Q: What does DFT-PBE give for Cu1 Rb1 Te1 (space group #129) (-0.5% biaxial strain in the (001) plane)?
A: The strain normal to the (001) plane is 0.539 %.

Task: estimate the DFT-PBEsol result for Hf1 O7 Sn1 Sr3 (space group #107) (+2.25% biaxial strain in the (001) plane).
Answer: strain normal to the (001) plane -1.265 %

Task: estimate the DFT-PBEsol result for Co4 Hf5 Ni1 (space group #123) (+2% biaxial strain in the (001) plane).
Answer: strain normal to the (001) plane -1.889 %

Q: What does DFT-PBE give for tetragonal Fe2As (space group P4/nmm) (-0.75% biaxial strain in the (001) plane)?
A: The strain normal to the (001) plane is 0.596 %.

Task: estimate the DFT-r2SCAN result for Co2Pt3Si10 (space group I4/mmm) (-2.4% biaxial strain in the (001) plane).
Answer: strain normal to the (001) plane 3.154 %

Task: estimate the DFT (LDA) result for tetragonal tungsten trioxide (space group #129) (-0.8% biaxial strain in the (001) plane).
Answer: strain normal to the (001) plane 0.655 %

Task: estimate the DFT-PBEsol result for Ru7 Ta5 Ti2 (space group #123) (-0.75% biaxial strain in the (001) plane).
Answer: strain normal to the (001) plane 0.916 %

Task: estimate the DFT-PBE result for scheelite-type yttrium chromate(V) (-1% biaxial strain in the (001) plane).
Answer: strain normal to the (001) plane 1.012 %

Q: What does DFT-PBE give for Mo1 O6 W1 (space group #85) (+1.5% biaxial strain in the (001) plane)?
A: The strain normal to the (001) plane is -0.736 %.

Q: What does DFT-r2SCAN give for Al3 La2 O9 Y1 (space group #123) (+0.75% biaxial strain in the (001) plane)?
A: The strain normal to the (001) plane is -0.529 %.

Task: estimate the DFT-PBE result for Cu1 O2 Sr1 (space group #63) (-1.5% biaxial strain in the (001) plane) (remark: doubtful).
Answer: strain normal to the (001) plane 0.895 %

Task: estimate the DFT-PBEsol result for tetragonal strontium titanate (+0.75% biaxial strain in the (001) plane).
Answer: strain normal to the (001) plane -0.503 %

Q: What does DFT-PBEsol give for rutile-type zirconia (-2.25% biaxial strain in the (001) plane)?
A: The strain normal to the (001) plane is 1.592 %.

Task: estimate the PBE+D3(BJ) result for LiCH3O3 (space group #33) (-1.5% biaxial strain in the (001) plane).
Answer: strain normal to the (001) plane 1.190 %

Task: estimate the DFT-r2SCAN result for SrZn2Ge2 (space group I4/mmm) (+1% biaxial strain in the (001) plane).
Answer: strain normal to the (001) plane -0.852 %

Q: What does DFT-r2SCAN give for O6 Pb1 Sr1 Ti2 (space group #123) (-2% biaxial strain in the (001) plane)?
A: The strain normal to the (001) plane is 1.525 %.